First-principles data

r2SCAN+rVV10 predicts that a neutral chromium vacancy defect (VCr) in La<sub>2</sub>ZnCrO<sub>6</sub> in R-3 (40-atom cell, from the pure elements) has a defect formation enthalpy ΔH<sub>f</sub> of 9.11 eV.

rVV10 gives a neutral Pt vacancy (site 2 of 2) in Ti2Pt2SSe7 in P3m1 (36-atom cell, from the pure elements) a defect formation enthalpy ΔH<sub>f</sub> of 2.98 eV.

r2SCAN+SOC gives a neutral lead vacancy defect (VPb) in Tl<sub>2</sub>PbHfSe<sub>4</sub> in C2/c (32-atom cell, from the pure elements) (remark: doubtful: it includes the strain energy of another functional's geometry) a defect formation enthalpy ΔH<sub>f</sub> of 2.33 eV.

r2SCAN+D3(BJ)-ATM predicts that a neutral tin vacancy defect (VSn) in ordered Mg<sub>0.5</sub>Zn<sub>1.5</sub>SnO<sub>4</sub> in C2/m (28-atom cell, from the pure elements) has a defect formation enthalpy ΔH<sub>f</sub> of 10.51 eV.

GGA-PBEsol gives a neutral Ru-on-Ag antisite in Ru2CoAgAl4 in R-3m (32-atom cell, from the pure elements) a defect formation enthalpy ΔH<sub>f</sub> of -2.02 eV.

GGA-PBEsol predicts that a neutral lithium vacancy defect (VLi) in LiCuAl<sub>2</sub>Se<sub>4</sub> in I-4 (64-atom cell, from the pure elements) has a defect formation enthalpy ΔH<sub>f</sub> of 2.61 eV.

PET-OMAD-S (machine-learned potential) predicts that a neutral calcium vacancy defect (VCa) in Ca<sub>2</sub>ZnGa<sub>7</sub> in P-4m2 (30-atom cell, from the pure elements) has a defect formation enthalpy ΔH<sub>f</sub> of 2.47 eV.

DFT-LDA gives a neutral titanium-on-molybdenum antisite (TiMo) in TiMoMn<sub>4</sub> in F-43m (24-atom cell, from the pure elements) (remark: doubtful: it includes the strain energy of another functional's geometry) a defect formation enthalpy ΔH<sub>f</sub> of -0.72 eV.

MACE-MPA-0 (machine-learned potential) predicts that a neutral manganese-on-hafnium antisite (MnHf) in Hf<sub>2</sub>Mn<sub>3</sub>Fe in R-3m (24-atom cell, from the pure elements) has a defect formation enthalpy ΔH<sub>f</sub> of 1.43 eV.

GGA-PBEsol gives a neutral yttrium vacancy defect (VY) in YMo<sub>2</sub>Si<sub>2</sub>C in P4/mmm (48-atom cell, from the pure elements) a defect formation enthalpy ΔH<sub>f</sub> of 4.81 eV.

GGA-PBEsol gives a neutral barium self-interstitial (Ba<sub>i</sub>) in Ba<sub>2</sub>Pd<sub>6</sub>SiP in R-3m (30-atom cell, from the pure elements) a defect formation enthalpy ΔH<sub>f</sub> of 2.81 eV.

HSE06 hybrid DFT gives a neutral Sn vacancy (10-fold site) in ZrTi6Sn4 in R-3m (33-atom cell, from the pure elements) (remark: doubtful: it includes the strain energy of another functional's geometry) a defect formation enthalpy ΔH<sub>f</sub> of 3.57 eV.